Simulation summary

Calculations on Ti3C2Si (P63/mmc) with SCAN+rVV10 yield a density of states within about 0.4 eV of the Fermi level of 0.294 states/eV per atom.
With SevenNet-l3i5 (machine-learned potential), we obtain for La2Pt3Si (Pmm2) a lowest optical phonon at the zone centre (negative if imaginary) of 29.83 cm⁻¹.
With DFT (LDA), we obtain for Pd9CdIn2 (P-3m1) a formation energy of -0.4 eV per atom.
With DFT-r2SCAN, we obtain for Cu2InGaSe4 (I-4) (remark: without LO-TO splitting) a highest zone-center phonon of 232 cm⁻¹.